Simulation summary

r²SCAN+rVV10 gives Rb2LiYCl6 (Fm-3m, cubic) an electrons per atom (filled shells, Rb 4p) of 6.0, a band centre from the valence band top (filled shells, Rb 4p) of -8.63 eV, an electrons per atom (filled shells, Y 4d) of 1.7, an electrons per atom (filled shells, Cl 3p) of 5.6 and a band centre from the valence band top (filled shells, Cl 3p) of -1.21 eV.
r²SCAN+U gives AgCuSbO4 (Imma) an electrons per atom (filled shells, Ag 4d) of 9.9, a band centre from the valence band top (filled shells, Ag 4d) of -1.49 eV, an electrons per atom (filled shells, Cu 3d) of 9.2, a band centre from the valence band top (filled shells, Cu 3d) of -4.01 eV, an electrons per atom (filled shells, Sb 5s) of 0.8 and a band centre from the valence band top (filled shells, Sb 5s) of -9.18 eV.